Simulation summary

Formula	Space group	Case	Method	Remark	net spin magnetization integrated over the cell [Bohr magnetons]	Highest spin magnetic moment among all atomic sites [Bohr magnetons]
ordered Hf<sub>0.5</sub>Zr<sub>0.5</sub>Se<sub>1.5</sub>Te<sub>0.5</sub>	Pm	v<sub>Te</sub><sup>0</sup> (next to 2 Hf and 1 Zr), calculated in a cell of 24 atoms	SCAN+rVV10	doubtful: the moment doesn't fit the electron count, so bands are partly filled on this k-mesh	1.646	0.347
Ho<sub>2</sub>CN<sub>2</sub>O<sub>2</sub>	P-3m1	Lu<sub>Ho</sub>, sublattice concentration 1/8	SOGGA	-	28	3.855
C<sub>3</sub>Se<sub>2</sub>Cl<sub>4</sub>	P2<sub>1</sub>/m	Cl<sub>Se</sub><sup>0</sup>, calculated in a cell of 36 atoms	r²SCAN+D3(BJ)-ATM	-	1	0.208
Sr2ZnO2I2	C2/m	Al substituting for Zn, 1 in 6	EV93	-	1.011	0.107
wolframite-type InVO<sub>4</sub>	-	Re<sub>In</sub>, sublattice concentration 1/4	GGA-PBEsol	-	3.969	0.931
Bi<sub>2</sub>OS<sub>2</sub>	Cmme	Sb<sub>S</sub> (4-fold site), sublattice concentration 1/12	rVV10	doubtful	0.254	0.084
Rb<sub>4</sub>CdP<sub>2</sub>	R-3m	Ge<sub>P</sub>, sublattice concentration 1/8	HSE06 hybrid DFT	-	1	0.265
ordered Mg<sub>0.25</sub>Cd<sub>0.75</sub>Se	P3m1	Sb<sub>Se</sub> (site 1 of 4), sublattice concentration 1/16	GGA-PBEsol	doubtful: the moment doesn't fit the electron count, so bands are partly filled on this k-mesh	0.556	0.155